HfAuAl [F-43m] was studied in r2SCAN, where its electron band mass equals 0.38 m_e. CB4Cl6O [R3m] was studied in HSE06+D3(BJ), where its formation energy per atom equals -0.8 eV/atom. Within PBEsol, Sc2NiAs [Amm2] (-3% (001) biaxial strain) is found to have a wavenumber of the lowest-lying optical phonon at the Brillouin zone centre (negative if imaginary) of 138.9 cm-1. Within HSE06, GeSb4STe6 [P-3m1] is found to have a theoretical band gap Eg of 0.5 eV. CuGaAl2 [Cmcm] was studied in r2SCAN, where its theoretical band gap Eg equals 0.0 eV. Within r2SCAN, TaIrTiAl [F-43m] (remark: not the ground state) is found to have a volume of 16 Å^3/atom. Within rVV10, W4S3Se5 [P3m1] (-2.4% (0001) biaxial strain) is found to have a wavenumber of the lowest-lying optical phonon at the Brillouin zone centre (negative if imaginary) of 15.37 cm-1. Within LDA, La2CdCu [Pm] (on the lattice of La2AuCu) is found to have a theoretical band gap Eg of 0.0 eV. Within r²SCAN+D3(BJ), TaNb3P4O4 [Cm] (remark: doubtful: it includes the strain energy of another functional's geometry) is found to have a formation energy per atom of -1.3 eV/atom. Within r²SCAN-L, ZrN [P-62m] (ε_biax = +2.4% in the (0001) plane, all other strains zero) is found to have a density of states within about 0.2 eV of the Fermi energy of 0.718 states/eV per atom, a ΔE vs. the undeformed cell of 21.79 meV/atom and an average of the two in-plane principal stresses (tension taken as positive) of 10.97 GPa. Cd2SnO4 [Imma] (fixed Mg2SnO4 cell) was studied in r2SCAN, where its theoretical band gap Eg equals 1.4 eV. TiGe [Immm] was studied in r2SCAN, where its volume equals 17 Å^3/atom. Within r²SCAN+D3(BJ)-ATM+SOC, SrTlAlTeSe3 [Aem2] is found to have a theoretical smallest valence-to-conduction band gap at the same k-point of 0.670 eV. Within HSE06, Ta2W3C2N3 [P3m1] is found to have a volume of 10 Å^3/atom. Within HSE06, BaSrIn4O8 [P-31m] is found to have a theoretical band gap Eg of 2.7 eV. Within r2SCAN, VAu [P4/nmm] (on the lattice of TiAu) (remark: doubtful) is found to have a wavenumber of the lowest-lying optical phonon at the Brillouin zone centre (negative if imaginary) of 85.55 cm-1. Within PET-OMat-S (machine-learned potential), CoVO3 [Cmcm] is found to have a wavenumber of the lowest-lying optical phonon at the Brillouin zone centre (negative if imaginary) of 71.46 cm-1. LaPtAs [I41md] was studied in SevenNet-0 (machine-learned potential), where its polycrystalline shear modulus in the Voigt-Reuss-Hill approximation equals 21.23 GPa, its E_VRH equals 59.73 GPa, its elastic stiffness constant C11 equals 129.1 GPa, its elastic stiffness constant C12 equals 83.33 GPa, its elastic stiffness constant C13 equals 97.16 GPa and its elastic stiffness constant C33 equals 160.6 GPa. Within r²SCAN+SOC, Sc6Ir3Cu2Ag [Immm] is found to have a volume of 17 Å^3/atom. Hf2PtPd [P4/mmm] was studied in LDA, where its density of states within about 0.2 eV of the Fermi energy equals 0.861 states/eV per atom and its avg. Fermi velocity vF equals 5.640 10⁵ m/s. Within B1WC, Ga4As3Sb [P3m1] is found to have a theoretical band gap Eg of 0.2 eV. When GaAs0.75Sb0.25 (alloy, F-43m) is measured, the band gap is 1.08 eV (film, 300 K, photoemission). Within SCAN+rVV10, Cs2RbAlF6 [Fm-3m] is found to have a volume of 18 Å^3/atom. Zr3Ga [Pmmn] was studied in PBEsol, where its Debye temperature ΘD from the average sound velocity equals 275.4 K. Within r2SCAN, SrMoF6 [C2/m] (remark: doubtful: it relaxed to a cell whose proportions differ from the given one's by over 8%) is found to have a formation energy per atom of -3.3 eV/atom.